{"compound": "Ni₃MnTe₃Se", "space_group": "R3m", "method": "r2SCAN", "remark": "doubtful: the cells may be in different spin or electronic states, so their differences needn't come from the stated change", "mixing enthalpy with respect to P-43m MnNi₃Se₄ and P-43m MnNi₃Te₄ [meV atom⁻¹]": 67.16}
{"compound": "Na4OI2", "space_group": "I4/mmm", "system": "(100) surface, 4.6 Å film", "method": "HSE06", "conduction band minimum below the vacuum level [eV]": 1.92}
{"compound": "Ru5Rh", "space_group": "Cm", "method": "HSE06", "mean density of states in a window of roughly ±0.2 eV centred on E_F [states/eV per atom]": 0.691}
{"compound": "VSn2", "space_group": "P6422", "system": "(0001) surface, 9.7 Å film", "method": "r2SCAN", "magnetization M [Bohr magnetons per atom]": 0.80}
{"compound": "TiNiSi-type SnPdLa(001) slab", "system": "d_slab = 11.9 Å", "method": "r2SCAN", "E_vac − E_F [eV]": 2.93}
{"compound": "ordered Sr₀.₂Ca₀.₈S(100) slab", "space_group": "C2/m", "system": "d_slab = 17.5 Å", "method": "PBEsol", "IP [eV]": 4.43}
{"compound": "SnPt4Se10", "space_group": "P-3m1", "system": "Bi substituting for Sn, 1 in 4", "method": "GFN1-xTB (tight binding)", "mean density of states in a window of roughly ±0.4 eV centred on E_F [states/eV per atom]": 0.286}
{"compound": "Mg6ZnAl", "space_group": "C2/m", "method": "r2SCAN", "unit-cell edge length a [angstrom]": 6.118, "b lattice parameter [angstrom]": 6.119, "lattice constant c [angstrom]": 9.174}
{"compound": "PbSnSe2", "space_group": "R3m", "system": "sheet, 1 layer", "method": "r²SCAN+rVV10", "average nearest-neighbor distance ⟨d_NN⟩ [angstrom]": 2.755, "vertical height h between the lowest and highest atoms [angstrom]": 6.185, "unit-cell edge length a [angstrom]": 3.957}
{"compound": "GeAs₂Te₄", "space_group": "R-3m", "system": "P-for-Ge substitution (PGe), substituted fraction x = 1/4", "method": "r²SCAN+rVV10", "unit-cell edge length a [angstrom]": 4.092, "average distance from the dopant site to its 6 nearest neighbors [angstrom]": 2.936, "per-atom volume change ΔV/V_0 [%]": 0.307}
{"compound": "Ta5NbMo6", "space_group": "Immm", "system": "neutral B interstitial, 24-atom cell", "method": "SG4", "mean density of states in a window of roughly ±0.4 eV centred on E_F [states/eV per atom]": 0.653}
{"compound": "TaNb4Se2S2", "space_group": "C2/m", "method": "PET-OMat-S (machine-learned potential)", "softest optical mode frequency at q = 0 (negative if unstable) [cm-1]": 97.71}
{"compound": "HfTi4NbN6", "space_group": "P4mm", "system": "Pb substituting for Hf, 1 in 4", "method": "r²SCAN+SOC", "mean density of states in a window of roughly ±0.4 eV centred on E_F [states/eV per atom]": 0.352}
{"compound": "bismuth tantalate (BiTaO₄)", "space_group": "Cm", "system": "(010)-oriented surface, d_slab = 3.9 Å", "method": "PBEsol", "conduction band minimum below the vacuum level [eV]": 3.52}
{"compound": "Sc₅S₇", "space_group": "C2/m", "system": "neutral missing S atom (VS) (site 4 of 4), 36-atom supercell", "method": "HISS", "mean density of states in a window of roughly ±0.4 eV centred on E_F [states/eV per atom]": 0.185}
{"compound": "L12 MnPt3", "space_group": "Pm-3m", "system": "Ti substituting for Mn, 1 in 8", "method": "SOGGA", "remark": "doubtful", "mean density of states in a window of roughly ±0.4 eV centred on E_F [states/eV per atom]": 0.735}
{"compound": "Zn₃YP₃", "space_group": "P6₃/mmc", "method": "WC", "calculated energy gap between occupied and unoccupied states [eV]": 0.165}
{"compound": "Al₃Zn₄(0001) slab", "space_group": "P6₃/m", "system": "d_slab = 6.9 Å", "method": "PBEsol", "surface formation energy [J m⁻²]": 0.68}
{"compound": "SnTiSb(010) slab", "space_group": "Fddd", "system": "d_slab = 12.1 Å", "method": "HSE06", "remark": "doubtful: it includes the strain energy of another functional's geometry", "surface formation energy [J m⁻²]": 1.03}
{"compound": "Cu3Au-type Ir₃Ti", "system": "Rh-for-Ti substitution (RhTi), substituted fraction x = 1/8", "method": "HSE06", "mean density of states in a window of roughly ±0.4 eV centred on E_F [states/eV per atom]": 0.476}
{"compound": "BiSn₂Ga₂(100) slab", "space_group": "P4/mbm", "system": "d_slab = 4.3 Å", "method": "PBEsol", "surface formation energy [J m⁻²]": 0.46}
{"compound": "MnCaCsCl₆(100) slab", "space_group": "C2", "system": "d_slab = 10.4 Å", "method": "HSE06", "average nearest-neighbor distance ⟨d_NN⟩ [angstrom]": 2.495, "film thickness t from the outermost nuclear positions [angstrom]": 9.454, "shortest nearest-neighbor distance [angstrom]": 2.210}
{"compound": "Mg4IrRhSn2", "space_group": "P-6m2", "system": "neutral Sn vacancy (next to 3 Rh), 32-atom cell, from the pure elements", "method": "PET-OMat-S (machine-learned potential)", "energy of formation [eV]": 2.60}
{"compound": "BeMgSe₂", "space_group": "Cm", "method": "HSE06", "shortest nearest-neighbor distance [angstrom]": 2.225}